When Sn₂SrTe₃ in Pmc2₁ is calculated with DFT-HSE06, the calculated minimum direct energy gap is 0.91 eV, the calculated band gap in the presence of spin-orbit coupling is 0.82 eV and the calculated minimum vertical band gap in the presence of SOC is 0.86 eV.
We ran DFT-HSE06 on 6H-CsNiF3 in P63/mmc and found that its calculated minimum direct energy gap is 6.15 eV.
We ran DFT-HSE06 on Cl₈Fe₂Ti in C2/m and found that its calculated minimum direct energy gap is 1.79 eV.
When O₁₃Sc₂Se₅ in P1̄ is calculated with DFT-HSE06, the calculated minimum direct energy gap is 4.52 eV and the calculated band gap in the presence of spin-orbit coupling is 4.49 eV.
We ran DFT-HSE06 on C13H10Br2FNO in P-1 and found that its calculated minimum direct energy gap is 3.28 eV and its calculated band gap in the presence of spin-orbit coupling is 3.18 eV.
We ran DFT-HSE06 on TlPuVO6 in C2 and found that its calculated minimum direct energy gap is 2.74 eV.
When Pb(BF4)2 in C2/m is calculated with DFT-r2SCAN, the calculated minimum direct energy gap is 6.70 eV and the calculated band gap in the presence of spin-orbit coupling is 5.77 eV.
We ran DFT-HSE06 on BGaMgO₄ in Cmcm and found that its calculated minimum direct energy gap is 5.05 eV and its calculated band gap in the presence of spin-orbit coupling is 4.91 eV.